Simulation summary

At the DFT (r2SCAN) level, La2Mg4RhPd (space group No. 38) shows a L* (CIELAB colour) of 81, a CIELAB red-green coordinate a* of -2, a yellowness (b*) of 5 and a C*_ab of 5.
According to DFT (r2SCAN), La4NiRh (space group P21/m) has a L* (CIELAB colour) of 80, a CIELAB red-green coordinate a* of 0.00, a yellowness (b*) of 4 and a C*_ab of 4.
At the DFT (r2SCAN) level, La3Ni2Pt2Ge4 (space group Immm) shows a L* (CIELAB colour) of 68, a CIELAB red-green coordinate a* of 5, a yellowness (b*) of -5 and a C*_ab of 7.
According to DFT (r2SCAN), CuSc6Se5 (space group No. 12) has a L* (CIELAB colour) of 63, a CIELAB red-green coordinate a* of 7, a yellowness (b*) of 5 and a C*_ab of 8.
According to DFT (r2SCAN), Hf8CN4 (space group No. 166) has a L* (CIELAB colour) of 77, a CIELAB red-green coordinate a* of 2, a yellowness (b*) of 2 and a C*_ab of 3.
At the DFT (r2SCAN) level, LaPd6Au6 (space group No. 71) shows a L* (CIELAB colour) of 78, a CIELAB red-green coordinate a* of 1, a yellowness (b*) of 4 and a C*_ab of 4.
At the DFT (r2SCAN) level, Sc2HfIr3 (space group No. 65) shows a L* (CIELAB colour) of 74, a CIELAB red-green coordinate a* of 8, a yellowness (b*) of 7 and a C*_ab of 11.
At the DFT (r2SCAN) level, Zr2CuAg (space group No. 99) shows a L* (CIELAB colour) of 80, a CIELAB red-green coordinate a* of 1, a yellowness (b*) of -5 and a C*_ab of 5.
At the DFT (r2SCAN) level, ScPt2Au (space group No. 139) shows a L* (CIELAB colour) of 79, a CIELAB red-green coordinate a* of 3, a yellowness (b*) of 5 and a C*_ab of 6.
According to DFT (r2SCAN), SrRh2Zn3 (space group No. 191) has a L* (CIELAB colour) of 73, a CIELAB red-green coordinate a* of 5, a yellowness (b*) of -1 and a C*_ab of 5.
According to DFT (r2SCAN), Ca2Ir2InSn3 (space group No. 8) has a L* (CIELAB colour) of 73, a CIELAB red-green coordinate a* of -1, a yellowness (b*) of 2 and a C*_ab of 2.
At the DFT (r2SCAN) level, TaIrZn (space group No. 189) shows a L* (CIELAB colour) of 77, a CIELAB red-green coordinate a* of 1, a yellowness (b*) of -5 and a C*_ab of 5.